Simulation summary

When Ga substituting for In in Ti2In (Cmcm) (1 in 12) is calculated with HSE06, the substitutional energy is -0.48 eV.